Relaxed structures from a DFT study of Se on Si's site at the 30° Shockley partial in Si (Fd-3m)

They can include metastable forms and reference structures, such as a clean host or a free molecule. Learned potentials proposed many of the starting structures, and made any amorphous part.

The defect in the perfect supercell (SeSi575, charge +2), relaxed in r2SCAN:
576
Lattice="20.0042 -18.8602 0 20.0042 18.8602 0 0 0 15.3993" pbc="T T T"
Si 20.004 -16.5 -0.001
Si 22.228 -15.716 -0.001
Si 15.558 -13.355 -0.001
Si 22.224 -13.359 -0.001
Si 17.781 -12.572 -0.001
Si 24.447 -12.576 0
Si 11.114 -10.214 -0.001
Si 17.78 -10.214 -0.001
Si 24.441 -10.219 -0.001
Si 13.336 -9.429 -0.001
Si 20.002 -9.429 -0.001
Si 26.666 -9.436 0.004
Si 13.335 -7.072 -0.001
Si 20 -7.072 -0.001
Si 8.891 -6.287 -0.001
Si 15.558 -6.286 -0.001
Si 22.223 -6.285 0
Si 28.881 -6.268 0.035
Si 8.891 -3.93 -0.001
Si 15.557 -3.929 -0.001
Si 22.221 -3.928 -0.001
Si 28.874 -3.914 -0.002
Si 35.575 -3.913 0.016
Si 4.449 -3.143 -0.001
Si 11.113 -3.145 -0.001
Si 17.779 -3.143 -0.001
Si 24.442 -3.139 0.001
Si 31.095 -3.137 0.035
Si 4.446 -0.786 -0.001
Si 11.113 -0.788 -0.001
Si 17.78 -0.786 -0.001
Si 24.445 -0.782 -0.001
Si 37.79 -0.779 0.001
Si 0.005 0.003 -0.001
Si 6.669 -0.002 -0.001
Si 13.335 -0.003 -0.001
Si 20.002 0 -0.001
Si 26.666 0.006 0.001
Si 33.344 0.008 0.004
Si 6.666 2.356 -0.001
Si 13.336 2.354 -0.001
Si 20.004 2.357 -0.001
Si 26.67 2.363 -0.001
Si 33.341 2.367 0
Si 8.889 3.138 -0.001
Si 15.558 3.138 -0.001
Si 22.226 3.144 -0.001
Si 28.893 3.147 0
Si 35.565 3.147 0
Si 8.886 5.495 0.001
Si 15.563 5.496 0
Si 22.229 5.501 -0.001
Si 28.895 5.504 -0.001
Si 11.111 6.27 0
Si 17.785 6.281 -0.001
Si 24.45 6.287 -0.001
Si 31.117 6.289 -0.001
Si 11.102 8.628 0.016
Si 17.792 8.637 0.002
Si 24.452 8.644 -0.001
Si 20.012 9.429 -0.001
Si 26.674 9.43 -0.001
Si 20.011 11.785 0
Si 26.673 11.787 -0.001
Si 22.232 12.575 -0.001
Si 22.23 14.932 0
Si 17.797 15.725 0
Si 13.41 11.736 0.125
Si 18.895 -15.714 1.925
Si 18.892 -13.357 1.924
Si 25.556 -13.363 1.925
Si 14.448 -12.571 1.924
Si 21.115 -12.573 1.924
Si 14.447 -10.214 1.924
Si 21.112 -10.216 1.924
Si 27.774 -10.224 1.929
Si 10.003 -9.429 1.924
Si 16.669 -9.429 1.924
Si 23.335 -9.43 1.925
Si 10.002 -7.072 1.924
Si 16.669 -7.072 1.924
Si 23.335 -7.074 1.922
Si 29.995 -7.088 1.94
Si 12.225 -6.287 1.924
Si 18.891 -6.285 1.924
Si 25.558 -6.283 1.928
Si 5.558 -3.93 1.924
Si 12.224 -3.93 1.924
Si 18.89 -3.928 1.924
Si 25.553 -3.927 1.924
Si 32.24 -3.913 1.94
Si 7.78 -3.144 1.924
Si 14.447 -3.144 1.924
Si 21.112 -3.142 1.925
Si 27.773 -3.135 1.934
Si 34.46 -3.13 1.936
Si 1.113 -0.784 1.925
Si 7.779 -0.787 1.924
Si 14.447 -0.787 1.924
Si 21.113 -0.785 1.924
Si 27.779 -0.779 1.924
Si 34.456 -0.774 1.929
Si 3.336 0 1.924
Si 10.002 -0.003 1.924
Si 16.669 -0.001 1.924
Si 23.334 0.002 1.925
Si 30.002 0.002 1.928
Si 36.68 0.007 1.926
Si 3.333 2.357 1.924
Si 10.001 2.355 1.925
Si 16.671 2.356 1.924
Si 23.337 2.359 1.924
Si 30.008 2.361 1.922
Si 36.676 2.364 1.925
Si 5.556 3.141 1.924
Si 12.224 3.137 1.924
Si 18.893 3.141 1.924
Si 25.559 3.146 1.925
Si 32.229 3.148 1.925
Si 12.224 5.495 1.927
Si 18.896 5.498 1.925
Si 25.561 5.503 1.924
Si 32.229 5.505 1.924
Si 7.775 6.28 1.926
Si 14.445 6.281 1.921
Si 21.118 6.286 1.924
Si 27.784 6.288 1.924
Si 14.456 8.643 1.936
Si 21.12 8.642 1.925
Si 27.785 8.645 1.924
Si 9.992 9.418 1.936
Si 16.677 9.425 1.923
Si 23.341 9.43 1.924
Si 16.674 11.78 1.936
Si 23.341 11.787 1.924
Si 18.898 12.578 1.92
Si 25.563 12.573 1.924
Si 18.898 14.934 1.927
Si 21.121 15.719 1.924
Si 32.202 -6.267 1.952
Si 20.005 -16.5 3.849
Si 22.227 -15.716 3.849
Si 15.559 -13.355 3.849
Si 22.224 -13.359 3.849
Si 17.782 -12.571 3.849
Si 24.447 -12.575 3.85
Si 11.114 -10.214 3.849
Si 17.78 -10.214 3.849
Si 24.444 -10.219 3.85
Si 13.336 -9.429 3.849
Si 20.003 -9.429 3.849
Si 13.336 -7.072 3.849
Si 20.003 -7.072 3.848
Si 8.891 -6.287 3.849
Si 15.559 -6.286 3.849
Si 22.226 -6.285 3.849
Si 8.891 -3.93 3.849
Si 15.558 -3.929 3.849
Si 22.223 -3.928 3.849
Si 4.448 -3.143 3.849
Si 11.113 -3.145 3.849
Si 17.779 -3.142 3.85
Si 4.446 -0.786 3.849
Si 11.113 -0.787 3.849
Si 17.78 -0.785 3.85
Si 24.447 -0.783 3.849
Si 0.004 0.003 3.849
Si 6.668 -0.002 3.849
Si 13.335 -0.002 3.849
Si 20.002 0 3.849
Si 6.666 2.355 3.849
Si 13.336 2.355 3.849
Si 20.004 2.357 3.849
Si 26.671 2.361 3.849
Si 33.342 2.365 3.85
Si 8.889 3.139 3.849
Si 15.557 3.143 3.847
Si 22.226 3.144 3.849
Si 28.894 3.144 3.849
Si 35.565 3.148 3.85
Si 15.56 5.501 3.849
Si 22.228 5.501 3.849
Si 28.896 5.502 3.848
Si 17.783 6.284 3.848
Si 24.45 6.287 3.849
Si 31.118 6.289 3.849
Si 24.451 8.644 3.849
Si 20.008 9.43 3.848
Si 26.674 9.43 3.849
Si 20.005 11.786 3.849
Si 26.672 11.787 3.85
Si 22.228 12.575 3.847
Si 22.229 14.931 3.849
Si 26.665 -9.433 3.852
Si 26.665 -7.076 3.851
Si 28.884 -6.282 3.858
Si 28.891 -3.926 3.851
Si 35.571 -3.924 3.855
Si 24.444 -3.14 3.85
Si 31.11 -3.134 3.858
Si 31.119 -0.778 3.851
Si 37.79 -0.781 3.85
Si 26.668 0.004 3.85
Si 33.341 0.008 3.852
Si 8.887 5.496 3.85
Si 11.11 6.278 3.851
Si 11.112 8.635 3.855
Si 17.787 8.641 3.851
Si 13.331 9.425 3.853
Si 13.348 11.779 3.858
Si 15.563 12.58 3.853
Si 17.788 15.723 3.851
Si 18.895 -15.714 5.774
Si 18.892 -13.357 5.774
Si 25.557 -13.362 5.774
Si 14.448 -12.57 5.774
Si 21.115 -12.573 5.774
Si 14.447 -10.213 5.774
Si 21.112 -10.216 5.774
Si 27.778 -10.222 5.774
Si 10.003 -9.43 5.774
Si 16.67 -9.428 5.774
Si 23.334 -9.43 5.774
Si 10.002 -7.072 5.774
Si 16.67 -7.072 5.774
Si 23.334 -7.074 5.774
Si 30.003 -7.078 5.774
Si 12.225 -6.287 5.774
Si 18.893 -6.285 5.774
Si 25.555 -6.284 5.774
Si 32.22 -6.28 5.773
Si 5.557 -3.93 5.774
Si 12.224 -3.929 5.774
Si 18.891 -3.928 5.774
Si 25.556 -3.928 5.774
Si 32.233 -3.924 5.774
Si 7.78 -3.145 5.774
Si 14.447 -3.144 5.774
Si 21.113 -3.142 5.774
Si 27.776 -3.138 5.774
Si 34.453 -3.135 5.774
Si 1.113 -0.784 5.774
Si 7.779 -0.788 5.774
Si 14.447 -0.786 5.774
Si 21.114 -0.785 5.774
Si 27.782 -0.781 5.774
Si 34.456 -0.778 5.774
Si 3.336 0 5.774
Si 10.001 -0.003 5.774
Si 16.668 0.001 5.774
Si 23.336 0.002 5.774
Si 30.003 0.006 5.774
Si 36.678 0.006 5.774
Si 3.333 2.357 5.774
Si 10.001 2.354 5.774
Si 16.669 2.36 5.774
Si 23.338 2.359 5.774
Si 30.007 2.362 5.774
Si 36.676 2.363 5.774
Si 5.556 3.141 5.774
Si 12.223 3.138 5.774
Si 18.892 3.143 5.774
Si 25.56 3.145 5.774
Si 32.229 3.148 5.774
Si 12.225 5.495 5.774
Si 18.895 5.5 5.773
Si 25.562 5.502 5.774
Si 32.23 5.505 5.774
Si 7.775 6.282 5.774
Si 14.446 6.282 5.773
Si 21.116 6.287 5.773
Si 27.785 6.286 5.774
Si 14.452 8.639 5.773
Si 21.118 8.643 5.773
Si 27.785 8.644 5.774
Si 9.995 9.426 5.774
Si 16.672 9.429 5.773
Si 23.34 9.43 5.774
Si 16.677 11.785 5.773
Si 23.336 11.787 5.774
Si 18.897 12.577 5.773
Si 25.56 12.573 5.774
Si 18.899 14.933 5.774
Si 21.12 15.719 5.774
Si 20.005 -16.5 7.698
Si 22.227 -15.716 7.699
Si 15.559 -13.355 7.699
Si 22.224 -13.359 7.699
Si 17.782 -12.571 7.699
Si 24.447 -12.575 7.698
Si 11.114 -10.214 7.699
Si 17.78 -10.214 7.699
Si 24.444 -10.219 7.698
Si 13.336 -9.429 7.699
Si 20.003 -9.429 7.699
Si 26.666 -9.433 7.696
Si 13.336 -7.072 7.699
Si 20.003 -7.072 7.7
Si 26.666 -7.076 7.696
Si 8.891 -6.287 7.698
Si 15.559 -6.286 7.699
Si 22.226 -6.285 7.699
Si 28.885 -6.282 7.69
Si 8.891 -3.93 7.699
Si 15.558 -3.929 7.699
Si 22.223 -3.928 7.699
Si 28.891 -3.926 7.696
Si 35.571 -3.924 7.692
Si 4.448 -3.143 7.699
Si 11.113 -3.145 7.699
Si 17.779 -3.142 7.698
Si 24.444 -3.14 7.697
Si 31.11 -3.135 7.69
Si 4.446 -0.786 7.699
Si 11.113 -0.787 7.699
Si 17.78 -0.785 7.698
Si 24.447 -0.784 7.699
Si 31.12 -0.778 7.696
Si 37.79 -0.781 7.697
Si 0.004 0.003 7.698
Si 6.668 -0.002 7.699
Si 13.335 -0.003 7.699
Si 20.002 0 7.698
Si 26.668 0.004 7.697
Si 33.341 0.008 7.696
Si 6.666 2.355 7.698
Si 13.336 2.355 7.698
Si 20.004 2.357 7.698
Si 26.671 2.361 7.699
Si 33.342 2.365 7.698
Si 8.889 3.138 7.698
Si 15.557 3.142 7.7
Si 22.226 3.144 7.698
Si 28.894 3.144 7.699
Si 35.565 3.148 7.698
Si 8.887 5.495 7.697
Si 15.56 5.501 7.698
Si 22.228 5.501 7.698
Si 28.896 5.502 7.7
Si 11.11 6.278 7.697
Si 17.783 6.284 7.699
Si 24.45 6.287 7.698
Si 31.118 6.289 7.699
Si 11.112 8.635 7.692
Si 17.787 8.641 7.695
Si 24.451 8.644 7.698
Si 13.331 9.424 7.694
Si 20.008 9.43 7.698
Si 26.674 9.43 7.698
Si 13.349 11.779 7.688
Si 20.005 11.786 7.698
Si 26.672 11.787 7.698
Si 15.563 12.58 7.694
Si 22.228 12.575 7.7
Si 22.23 14.932 7.698
Si 17.788 15.723 7.697
Si 18.895 -15.714 9.623
Si 18.892 -13.357 9.624
Si 25.556 -13.363 9.623
Si 14.448 -12.571 9.623
Si 21.115 -12.573 9.623
Si 14.447 -10.214 9.624
Si 21.112 -10.216 9.624
Si 27.774 -10.224 9.619
Si 10.003 -9.429 9.623
Si 16.669 -9.429 9.624
Si 23.335 -9.43 9.623
Si 10.002 -7.072 9.623
Si 16.669 -7.072 9.624
Si 23.335 -7.074 9.626
Si 29.996 -7.088 9.608
Si 12.225 -6.287 9.623
Si 18.891 -6.285 9.623
Si 25.559 -6.283 9.62
Si 32.202 -6.268 9.594
Si 5.558 -3.93 9.623
Si 12.224 -3.93 9.623
Si 18.89 -3.928 9.623
Si 25.553 -3.927 9.623
Si 32.24 -3.914 9.608
Si 7.78 -3.144 9.624
Si 14.447 -3.144 9.623
Si 21.112 -3.142 9.623
Si 27.773 -3.136 9.614
Si 34.46 -3.13 9.612
Si 1.113 -0.784 9.623
Si 7.779 -0.787 9.623
Si 14.447 -0.787 9.623
Si 21.113 -0.785 9.623
Si 27.779 -0.779 9.623
Si 34.457 -0.774 9.619
Si 3.336 0 9.624
Si 10.002 -0.003 9.624
Si 16.669 -0.001 9.623
Si 23.334 0.002 9.623
Si 30.003 0.001 9.62
Si 36.68 0.007 9.621
Si 3.333 2.357 9.623
Si 10.001 2.354 9.623
Si 16.671 2.356 9.623
Si 23.337 2.359 9.623
Si 30.008 2.361 9.626
Si 36.676 2.364 9.623
Si 5.556 3.141 9.623
Si 12.224 3.137 9.623
Si 18.893 3.141 9.623
Si 25.559 3.146 9.623
Si 32.229 3.147 9.623
Si 12.224 5.495 9.62
Si 18.896 5.498 9.622
Si 25.561 5.503 9.623
Si 32.229 5.505 9.624
Si 7.775 6.279 9.621
Si 14.445 6.281 9.626
Si 21.118 6.286 9.623
Si 27.784 6.288 9.623
Si 14.457 8.643 9.61
Si 21.12 8.642 9.622
Si 27.785 8.645 9.623
Si 9.992 9.418 9.612
Si 16.678 9.425 9.623
Si 23.341 9.43 9.623
Si 16.675 11.78 9.61
Si 23.341 11.787 9.623
Si 18.898 12.578 9.626
Si 25.563 12.573 9.623
Si 18.899 14.934 9.62
Si 21.121 15.719 9.623
Si 13.412 11.734 11.42
Si 20.004 -16.5 11.548
Si 22.228 -15.716 11.549
Si 15.558 -13.355 11.549
Si 22.224 -13.359 11.549
Si 17.782 -12.572 11.548
Si 24.447 -12.576 11.548
Si 11.114 -10.214 11.549
Si 17.78 -10.215 11.549
Si 24.442 -10.219 11.548
Si 13.336 -9.429 11.549
Si 20.002 -9.429 11.548
Si 26.666 -9.436 11.543
Si 13.335 -7.072 11.549
Si 20 -7.072 11.549
Si 8.891 -6.287 11.549
Si 15.558 -6.286 11.549
Si 22.223 -6.285 11.548
Si 28.882 -6.268 11.512
Si 8.891 -3.93 11.549
Si 15.557 -3.929 11.549
Si 22.221 -3.928 11.548
Si 28.874 -3.914 11.549
Si 35.575 -3.913 11.532
Si 4.449 -3.143 11.549
Si 11.113 -3.145 11.549
Si 17.779 -3.143 11.548
Si 24.442 -3.139 11.547
Si 31.095 -3.137 11.513
Si 4.446 -0.786 11.548
Si 11.113 -0.788 11.548
Si 17.78 -0.786 11.548
Si 24.445 -0.782 11.548
Si 37.79 -0.779 11.546
Si 0.005 0.003 11.548
Si 6.669 -0.002 11.549
Si 13.335 -0.003 11.548
Si 20.002 0 11.548
Si 26.666 0.006 11.547
Si 33.344 0.008 11.543
Si 6.666 2.356 11.548
Si 13.336 2.354 11.548
Si 20.004 2.357 11.548
Si 26.67 2.363 11.548
Si 33.341 2.367 11.548
Si 8.89 3.137 11.548
Si 15.558 3.138 11.548
Si 22.226 3.144 11.548
Si 28.893 3.146 11.548
Si 35.565 3.147 11.548
Si 8.886 5.495 11.546
Si 15.563 5.496 11.546
Si 22.229 5.501 11.548
Si 28.895 5.504 11.548
Si 11.111 6.27 11.547
Si 17.785 6.281 11.548
Si 24.45 6.287 11.548
Si 31.117 6.289 11.548
Si 11.103 8.628 11.531
Si 17.792 8.637 11.545
Si 24.452 8.644 11.548
Si 20.012 9.429 11.548
Si 26.674 9.43 11.548
Si 20.011 11.785 11.546
Si 26.673 11.787 11.548
Si 22.232 12.575 11.548
Si 22.231 14.932 11.548
Si 17.797 15.725 11.547
Si 26.657 -7.081 11.553
Si 31.121 -0.768 11.553
Si 13.331 9.388 11.557
Si 15.597 12.593 11.557
Si 18.893 -15.717 13.473
Si 18.89 -13.359 13.473
Si 25.557 -13.359 13.473
Si 14.448 -12.571 13.473
Si 21.114 -12.574 13.473
Si 14.447 -10.214 13.473
Si 21.111 -10.217 13.473
Si 27.765 -10.218 13.473
Si 10.002 -9.429 13.473
Si 16.669 -9.429 13.473
Si 23.334 -9.431 13.473
Si 10.002 -7.072 13.473
Si 16.668 -7.072 13.473
Si 23.329 -7.074 13.474
Si 29.856 -7.126 13.473
Si 12.225 -6.287 13.473
Si 18.891 -6.285 13.474
Si 25.551 -6.281 13.473
Se 32.228 -6.286 13.472
Si 5.558 -3.93 13.473
Si 12.224 -3.93 13.473
Si 18.89 -3.928 13.473
Si 25.548 -3.925 13.473
Si 32.23 -3.77 13.474
Si 7.781 -3.144 13.473
Si 14.447 -3.144 13.473
Si 21.111 -3.142 13.473
Si 27.766 -3.131 13.473
Si 34.494 -3.136 13.473
Si 1.114 -0.783 13.473
Si 7.779 -0.787 13.473
Si 14.447 -0.787 13.473
Si 21.113 -0.785 13.473
Si 27.776 -0.775 13.473
Si 34.448 -0.768 13.473
Si 3.338 0.002 13.473
Si 10.002 -0.003 13.473
Si 16.669 -0.001 13.473
Si 23.334 0.003 13.473
Si 29.998 0.007 13.473
Si 36.681 0.002 13.473
Si 3.334 2.359 13.473
Si 10.001 2.354 13.473
Si 16.671 2.356 13.473
Si 23.337 2.359 13.473
Si 30.006 2.366 13.473
Si 36.672 2.361 13.473
Si 5.558 3.143 13.473
Si 12.224 3.135 13.473
Si 18.893 3.141 13.473
Si 25.559 3.146 13.473
Si 32.229 3.148 13.473
Si 12.224 5.493 13.473
Si 18.897 5.498 13.473
Si 25.561 5.503 13.473
Si 32.229 5.505 13.473
Si 7.781 6.28 13.473
Si 14.449 6.271 13.473
Si 21.118 6.285 13.473
Si 27.784 6.288 13.473
Si 14.469 8.629 13.473
Si 21.121 8.642 13.473
Si 27.785 8.645 13.473
Si 10.01 9.388 13.473
Si 16.686 9.419 13.473
Si 23.342 9.43 13.473
Si 16.692 11.773 13.473
Si 23.341 11.787 13.473
Si 18.909 12.578 13.473
Si 25.563 12.574 13.473
Si 18.901 14.934 13.473
Si 21.123 15.72 13.473
Si 26.656 -7.081 15.394
Si 31.12 -0.768 15.394
Si 13.33 9.389 15.388
Si 15.596 12.593 15.388
